| crystal | symmetry | case | functional | remark | γ_surf [J m⁻²] |
|---|---|---|---|---|---|
| Y2MgGe2 | P4/mbm | (110) surface | r2SCAN meta-GGA | - | 1.40 |
| YIn2Pb | P4/mmm | (001) slab | r2SCAN meta-GGA | - | 0.69 |
| CuZn2GaS4 | I-4 | (102) slab | r2SCAN meta-GGA | - | 0.57 |
| YWC2 | Pnma | (001) slab | r2SCAN meta-GGA | - | 1.84 |
| Zr4Pd2N | Fd-3m | (311) surface | r2SCAN meta-GGA | - | 2.06 |
| TiW2O8 | C2/c | (111) slab | r2SCAN meta-GGA | - | 0.49 |
| YTa3N6 | Pmc2_1 | (110) slab | r2SCAN meta-GGA | - | 1.22 |
| P4O6 | P2_1/m | (13-4) slab | r²SCAN+rVV10 | - | 0.14 |
| BaPd3Au2 | Cmmm | (130) slab | r2SCAN meta-GGA | - | 1.16 |
| Ru2Ir5 | R-3m | (0001) surface, another cut | r2SCAN meta-GGA | - | 2.32 |
| LaAl4 | I4/mmm | (101) surface | r²SCAN+rVV10 | - | 1.15 |
| Sr7Pb3N2 | Cmmm | (100) slab | r2SCAN meta-GGA | - | 0.57 |
| Gd3AlO | Pm-3m | (110) surface | r2SCAN meta-GGA | - | 1.19 |
| CaPdO2 | C2/m | (10-1) slab | r2SCAN meta-GGA | - | 0.58 |
| Zr2N2S | P-3m1 | (10-12) slab | r2SCAN meta-GGA | - | 1.17 |
| TiCdAl2 | P4/mmm | (212) surface | r2SCAN meta-GGA | - | 1.46 |
| Mn2Ga2Sn | C2/m | (310) slab | r2SCAN meta-GGA | - | 0.76 |
| Cu2ZnSnTe2Se2 | C2 | (100) slab | r2SCAN meta-GGA | - | 0.31 |
| CdTiO3 | Pna2_1 | (010) slab | r²SCAN+rVV10 | - | 1.23 |
| Cs2K4Zn2O5 | C2/m | (101) surface | r2SCAN meta-GGA | - | 0.30 |
| Ho2MgTiO6 | P2_1/c | (10-1) slab | r2SCAN meta-GGA | - | 1.60 |
| Cu2HgSiSe4 | Pmn2_1 | (010) slab | r2SCAN meta-GGA | - | 0.18 |
| ScInS3 | C2/m | (110) slab | r²SCAN+rVV10 | - | 0.65 |
| Ta2Fe7 | Fmmm | (100) surface | r2SCAN meta-GGA | - | 2.69 |
| Cd2ZnTe3 | Cc | (101) surface | r²SCAN+rVV10 | - | 0.39 |
| La4N3F | Cmmm | (201) slab | r2SCAN meta-GGA | - | 0.74 |
| Ga4Sb3As | I-42m | (110) slab | r2SCAN meta-GGA | - | 0.58 |
| Sc4Bi3Te | P63/mmc | (10-15) surface | r²SCAN+rVV10 | - | 1.04 |
| Ag2Mo2O7 | P-1 | (1-11) surface | r2SCAN meta-GGA | - | 0.40 |
| Ba2AsS3I | Pnma | (111) slab | r²SCAN+rVV10 | - | 0.43 |
| KPbP | P6_3mc | (10-16) slab | r²SCAN+rVV10 | perhaps lowered by a distortion | 0.63 |
| ZnMnGeO4 | Pnma | (121) slab | r2SCAN meta-GGA | perhaps lowered by a distortion | 0.97 |